Calculated properties

[HSE06 hybrid DFT] free-standing 2H-phase WSe2 monolayer with one Se atom replaced by NH2 (remark: such sites, shapes and spins missed their lab check): net magnetic moment from spin at q = +1 = 0.0 Bohr magnetons, net magnetic moment from spin at q = 0 = 1 Bohr magnetons, net magnetic moment from spin at q = -1 = 0.0 Bohr magnetons
[HSE06 hybrid DFT] an adatom of Sn on free-standing monolayer GaS (remark: such sites, shapes and spins missed their lab check): net magnetic moment from spin at q = -1 = 1 Bohr magnetons, separation between the Sn atom and its closest neighbour, S, for q = -1 = 2.59 Å, height of the Sn atom above the outermost atomic plane (q = -1) = 2.11 Å, net Bader charge of Sn in the -1 charge state = 0.57 e
[HSE06 hybrid DFT] inner-site Ti_S defect in an isolated TiS3 monolayer (remark: the same atoms are lower as another defect; the spin is unsure; may be a broken-symmetry spin state; such sites, shapes and spins missed their lab check): net magnetic moment from spin at q = +2 = 2 Bohr magnetons
[HSE06 hybrid DFT] V_In–H complex near the a-HfO2/a-In3GaZn2O8 interface, 3.2 Å into the amorphous In3GaZn2O8 from interface 1 (remark: one site in one model): total spin magnetisation in charge state 0 = 0.00 Bohr magnetons, shortest bond length of the H atom, to O, charge state 0 = 0.975 Å, Q(H) from IAO analysis, charge state 0 = 0.39 e
[HSE06 hybrid DFT] interstitial O near the interface of amorphous Al2O3 on amorphous InGaZn4O7, 1.4 Å into the amorphous Al2O3 from interface 2, bonded to 2 Al + 1 In at charge +1, bonded to 2 Al + 1 In at charge -2 (remark: one site in one model; the defect moves or rebonds away from this site): total spin magnetisation in charge state +1 = 1 Bohr magnetons, shortest bond length of the O atom, to Al, charge state +1 = 1.76 Å, Q(O) from IAO analysis, charge state +1 = -0.89 e, max. Hirshfeld spin per atom (O, q = +1) = 0.60 Bohr magnetons
[RPBE-D3(0) on r2SCAN+rVV10 geometries] one H atom on free-standing graphene with a six-atom hole (one ring) whose 6 rim atoms are replaced by N, where it lands (remark: the spin state depends on the k-mesh): total spin magnetic moment = 0.00 Bohr magnetons
[HSE06 hybrid DFT] near-interface N vacancy in Si3N4/Si(001), 1.6 Å into the amorphous Si3N4 from interface 2, at a site bonded to 3 Si (remark: one site in one model): total spin magnetisation in charge state 0 = 1 Bohr magnetons, nearest Si–Si spacing across the vacancy for q = 0 = 2.54 Å, max. Hirshfeld spin per atom (Si, q = 0) = 0.51 Bohr magnetons
[HSE06+D3(BJ)] Cl on S's site with added H near the interface of amorphous HfO2 on monolayer MoS2, 1.3 Å into the monolayer MoS2 from interface 1 (remark: one site in one model): total spin magnetisation in charge state -2 = 0.00 Bohr magnetons
[HSE06 hybrid DFT] NH2 on S's site in free-standing monolayer 2H-MoS2 (remark: such sites, shapes and spins missed their lab check): net magnetic moment from spin at q = +1 = 0.0 Bohr magnetons, net magnetic moment from spin at q = 0 = 1 Bohr magnetons, net magnetic moment from spin at q = -1 = 0.0 Bohr magnetons
[HSE06 hybrid DFT] near-interface O vacancy in HfO2/Si(001), 0.3 Å into the amorphous HfO2 from interface 1, the upper (001) face of Si against HfO2, at a site bonded to 1 Hf + 2 Si (remark: one site in one model; the defect moves or rebonds away from this site): total spin magnetisation in charge state 0 = 0.00 Bohr magnetons, nearest Si–Si spacing across the vacancy for q = 0 = 2.39 Å
[HSE06 hybrid DFT] near-interface O vacancy in the nitrided SiO2/4H-SiC system on the polar (0001) and (000-1) faces, 2.0 Å into the amorphous SiO2 from interface 1, the Si face, (0001), of 4H-SiC against nitrided SiO2, at a site bonded to 2 Si (remark: one site in one model): total spin magnetisation in charge state +1 = 1 Bohr magnetons, nearest Si–Si spacing across the vacancy for q = +1 = 4.28 Å, max. Hirshfeld spin per atom (Si, q = +1) = 0.61 Bohr magnetons
[HSE06 hybrid DFT] vanadium on B's site in free-standing monolayer h-BN (remark: such sites, shapes and spins missed their lab check): net magnetic moment from spin at q = -1 = 3 Bohr magnetons, separation between the V atom and its closest neighbour, N, for q = -1 = 1.92 Å, net Bader charge of V in the -1 charge state = 1.19 e
[r2SCAN+rVV10] one Ar atom on ML h-BN (freestanding, no defects), at the transition state for passing through (remark: bonds of the sheet break open): total spin magnetic moment = 0.00 Bohr magnetons
[HSE06 hybrid DFT] regular Si-Si bond site with oxygen added near the interface between SiO2 and a (001)-oriented Si substrate (model 3), 1.6 Å into the Si from interface 1 (remark: one site in one model; the defect moves or rebonds away from this site): total spin magnetisation in charge state +2 = 0.00 Bohr magnetons, shortest bond length of the O atom, to Si, charge state +2 = 1.681 Å, Q(O) from IAO analysis, charge state +2 = -0.82 e
[HSE06 hybrid DFT] Ga-site W with added F close to the a-Al2O3/a-InGaZnO4 interface, 2.4 Å into the amorphous InGaZnO4 from interface 1 (remark: one site in one model): total spin magnetisation in charge state +2 = 0.00 Bohr magnetons
[HSE06 hybrid DFT] N_Se in free-standing monolayer Janus 2H-MoSSe (remark: such sites, shapes and spins missed their lab check): net magnetic moment from spin at q = +1 = 0.0 Bohr magnetons, separation between the N atom and its closest neighbour, Mo, for q = +1 = 1.96 Å, net Bader charge of N in the +1 charge state = -1.14 e, net magnetic moment from spin at q = 0 = 1 Bohr magnetons, separation between the N atom and its closest neighbour, Mo, for q = 0 = 1.98 Å, net Bader charge of N in the 0 charge state = -1.14 e